Compound, Space group, Functional, Result, observed
Ti2Zn5Si, Pbam, r2SCAN meta-GGA, ρλ along the worst axis 22.4 ×10⁻¹⁶ Ω m², -
monoclinic Li3Ca2IrO6, C2/m, r2SCAN meta-GGA, hole effective mass at 5° from [10−1] 12 m_e; hole effective mass at 2° from [101] 14 m_e; b-axis hole effective mass 15 m_e, -
tetragonal ordered Zr0.5Ti0.5Pd7, P4/mmm, r2SCAN meta-GGA, hyperbolic window width 0.00 eV; mean imaginary dielectric constant ε₂ due to interband transitions at wavelengths of 800 to 2500 nm 42, -
LaTiAsO2, Cmcm, r2SCAN meta-GGA, reflectivity (450 nm) 38 %; reflectivity (550 nm) 33 %; reflectivity (633 nm) 34 %; reflectivity (650 nm) 34 %, -
rhombohedral Sc8Ge3PTe4, R-3m, r2SCAN meta-GGA, B0 75 GPa, -
Sc3P2S, Immm, r2SCAN meta-GGA, rigidity modulus 74.4 GPa; Young's modulus E 180 GPa; transverse contraction ratio 0.21; D_calc 3.44 g/cc; bulk modulus (K) 104 GPa; universal anisotropy index A^U 0.29, -
orthorhombic HfTaAs, Pnma, r2SCAN meta-GGA, imaginary part of the dielectric constant due to interband transitions at 0.5 eV 68; imaginary part of the dielectric constant due to interband transitions at 0.75 eV 41; imaginary part of the dielectric constant due to interband transitions at 1 eV 31; imaginary part of the dielectric constant due to interband transitions at 1.25 eV 27; imaginary part of the dielectric constant due to interband transitions at 1.5 eV 24; imaginary part of the dielectric constant due to interband transitions at 2 eV 23, -
triclinic ZnV2O4, P1, HSE06 hybrid DFT, maximum absolute site-projected moment within V spheres 1.53 μB, "ZnV2O4 (phase not stated): ordered moment 0.8 μB (for V, 4.2 K)"
tetragonal Ga2PoSe4, I4/m, r²SCAN+rVV10, cell volume per atom 26 Å3/atom, -
tetragonal TiNiAu, I4mm, r2SCAN meta-GGA, rigidity modulus 64.4 GPa; Young's modulus E 173 GPa; transverse contraction ratio 0.34; D_calc 11.6 g/cc; bulk modulus (K) 181 GPa; universal anisotropy index A^U 1.6, -
tetragonal V4FeRu5, P4/mmm, r2SCAN meta-GGA, magnetisation μ0M 0.19 T; spin polarisation at the Fermi level -65 %, -
tetragonal Ti4AgZn5, P4/mmm, r2SCAN meta-GGA, mean Bader charge on titanium atoms 1.01 e; mean Bader charge on silver atoms -0.25 e; mean Bader charge on zinc atoms -0.76 e, -